{"formula": "cerium-doped o-HfO2 (Pbcn), dopant content 6.25% of cation sites", "case": "polar-phase (001) in-plane lattice, ε_∥ = +1%, this phase in its lowest-energy epitaxial orientation, single quasirandom Hf30Ce2O64 supercell", "xc": "r2SCAN+rVV10", "volume per cation site [Å³]": 37.62, "mean in-plane stress (positive if tensile) [GPa]": 8.1}
{"formula": "Sr/Ta co-substituted Pca2₁ ZrO2 (Sr on 3.12% of cation sites, Ta on 6.25% of cation sites)", "case": "zero stress, single Zr29Ta2SrO64 SQS, lowest-energy unconstrained switching path found, 32 f.u. reversed", "xc": "r2SCAN+rVV10", "volume per cation site (at the transition state) [Å³]": 34.17, "calculated band gap (at the transition state) [eV]": 4.35}
{"formula": "AlN in the NaCl (B1) structure containing 12.5% beryllium and 12.5% tin on the metal sites", "case": "zero stress, one Al36Be6Sn6N48 special quasirandom structure (SQS)", "xc": "r2SCAN+rVV10", "volume per cation site [Å³]": 17.42}
{"formula": "HfO2 (Pca2₁) doped with Ce at 12.5% of the cation sublattice", "case": "(001)-oriented film at -2% biaxial strain, single Hf28Ce4O64 special quasirandom structure, lowest unconstrained polarization-switching path found for 32 formula units", "xc": "r2SCAN+rVV10", "volume per cation site (at the transition state) [Å³]": 33.34, "calculated band gap (at the transition state) [eV]": 2.39}
{"formula": "polar Pca2₁ phase of Hf0.5Zr0.5O2 with 3.12 cat.% Zn and compensating vacancies on 1.56% of O sites", "case": "biaxially strained (+2%) (001) film, single Zr16Hf15ZnO63 SQS, coherent polarization reversal through the tetragonal structure", "xc": "r2SCAN+rVV10", "remark": "the band's highest image may be no saddle; the tetragonal structure is no minimum here, so the path may pass by others", "volume per cation site (at the transition state) [Å³]": 34.51, "calculated band gap (at the transition state) [eV]": 4.35}
{"formula": "zinc blende Al0.67Sc0.33N with C on 2.08% of the anion sites and O on 2.08% of the anion sites", "case": "zero stress, one Al32Sc16CN46O special quasirandom structure (SQS)", "xc": "r2SCAN+rVV10", "volume per cation site [Å³]": 23.29}
{"formula": "Cd-doped layered hexagonal ZnO (8.33% of cation sites, layers held flat)", "case": "epitaxial constraint: wurtzite-phase (0001), biaxial strain +2%, single quasirandom configuration, Zn44Cd4O48", "xc": "r2SCAN+rVV10", "volume per cation site [Å³]": 22.54, "c/a ratio": 1.420, "mean in-plane stress (positive if tensile) [GPa]": -11.5}
{"formula": "(Mg, Zr)-codoped wurtzite AlN (25% and 25% of cation sites, respectively) with consecutive basal planes filled in turn by the dopants", "case": "free of stress, Al24Mg12Zr12N48 per cell, coherent 180° polarization switching through the hexagonal layered form", "xc": "r2SCAN+rVV10", "volume per cation site (at the transition state) [Å³]": 23.66, "c/a ratio (at the transition state)": 1.343, "calculated band gap (at the transition state) [eV]": 2.63}
{"formula": "germanium-doped o-Hf0.75Zr0.25O2 (Pbcn), dopant content 3.12% of cation sites", "case": "zero stress, one Hf23Zr8GeO64 special quasirandom structure (SQS)", "xc": "r2SCAN+rVV10", "volume per cation site [Å³]": 36.22}
{"formula": "Zn-Hf co-doped wurtzite Al0.75Sc0.25N with 4.17% Zn and 4.17% Hf on the cation sites", "case": "fully relaxed, one Al32Sc12Hf2Zn2N48 SQS, uniform switching through the layered hexagonal (P6_3/mmc) structure", "xc": "r2SCAN+rVV10", "volume per cation site (at the transition state) [Å³]": 21.90, "c/a ratio (at the transition state)": 1.291, "calculated band gap (at the transition state) [eV]": 2.25}
{"formula": "Y/Mo-codoped HfO2 in the antipolar Pbca phase, 12.5 cation% Y and 6.25 cation% Mo", "case": "zero stress, one Hf26Y4Mo2O64 special quasirandom structure (SQS)", "xc": "r2SCAN+rVV10", "volume per cation site [Å³]": 33.47}
{"formula": "Y,H-codoped polar orthorhombic HfO2 (Pca2₁) with Y on 6.25% of cation sites and H on 3.12% of anion sites", "case": "zero stress, single Hf30Y2O62H2 SQS cell, homogeneous polarization switching with polar and spacer layers interchanged", "xc": "r2SCAN+rVV10", "remark": "another path to the same state is lower", "volume per cation site (at the transition state) [Å³]": 35.45, "calculated band gap (at the transition state) [eV]": 5.16}